Simulation summary

We ran r²SCAN+rVV10 on NaSbTeSe [#160] and found that its calculated least direct gap with spin-orbit coupling is 1.18 eV.